First-principles data

Zr5Mo (space group C2/m), (100) surface, ending in Zr over Zr and ZrMo
functional: r2SCAN meta-GGA
outward displacement of the outermost Zr atoms relative to the slab centre: -0.14 Å

FeSSb (space group P21/c), (0 1 0) facet, terminated by SbS over Fe
functional: r2SCAN meta-GGA
outward displacement of the outermost Sb atoms relative to the slab centre: 0.13 Å
outward displacement of the outermost S atoms relative to the slab centre: -0.01 Å

IrF3 (iridium trifluoride) (space group R-3c), (10-10) facet, terminated by IrF3 over IrF3
functional: r2SCAN meta-GGA
outward displacement of the outermost Ir atoms relative to the slab centre: -0.05 Å

GeNaNd3S7 (space group P63), (11-20) facet, terminated by Nd over S
functional: r2SCAN meta-GGA
outward displacement of the outermost Nd atoms relative to the slab centre: -0.32 Å